Calculated properties

PBE gives the (010) surface of Ag2S [Cmcm] (7.4 Å film) an E_vac − E_CBM of 3.79 eV. Measurements on Ag2S (P21/c) find an electron affinity of 3.66 eV.
r2SCAN gives the (11-20) surface of MgZnO2 [P3m1] (9.8 Å film) an E_vac − E_CBM of 3.24 eV.
optB86b-vdW gives a sheet of 3R-MoS2 [R3m] (1 layer) an E_vac − E_CBM of 4.29 eV. As measured, MoS2 (P63/mmc) has an electron affinity of 4 eV.
LDA gives the barium carbonate(001) surface [Pnma, No. 62] (film 8.9 angstroms in thickness) an E_vac − E_CBM of 0.75 eV.
PBE predicts that the zinc-blende aluminum phosphide(110) surface (film 11.6 angstroms in thickness) has an E_vac − E_CBM of 4.51 eV.
optB88-vdW gives a free-standing 2D crystal of PtPBr [P3m1, No. 156] (2-layer-thick film) (remark: doubtful) an E_vac − E_CBM of 4.71 eV.
PBEsol gives the (100) surface of TiPtGe2 [Pmn21] (3.7 Å film) an E_vac − E_CBM of 4.23 eV.
r²SCAN+D3(BJ) predicts that a free-standing 2D crystal of ordered WS₀.₅Se₁.₅ [C2/m, No. 12] (1-layer-thick film) (remark: doubtful) has an E_vac − E_CBM of 3.54 eV.
PBEsol predicts that the (11-20) surface of GeSiCSn [R3m] (3.7 Å film) has an E_vac − E_CBM of 4.12 eV.
LDA predicts that the (11-20) surface of ScZnInO4 [R3m] (8.5 Å film) has an E_vac − E_CBM of 3.90 eV.
LDA gives a free-standing 2D crystal of BiSb₃Te₄Se₂ (remark: doubtful) an E_vac − E_CBM of 4.62 eV.
r2SCAN gives the (11-20) surface of ScAlO3 [R3c] (5.1 Å film) an E_vac − E_CBM of 2.59 eV.
HSE06 predicts that a (001) film of Cu2S (about 8 Å thick, with Au for the outermost Cu) has an E_vac − E_CBM of 3.20 eV.
LDA predicts that the cadmium stannate(010) surface [Pbam, No. 55] (film 14.9 angstroms in thickness) has an E_vac − E_CBM of 5.67 eV.
HSEsol predicts that the beta-tin nitride(0001) surface (film 3.4 angstroms in thickness) has an E_vac − E_CBM of 4.67 eV.
PBEsol gives the SrRbCO₃F(112̄0) surface [P6̄m2, No. 187] (film 10.5 angstroms in thickness) an E_vac − E_CBM of 1.60 eV.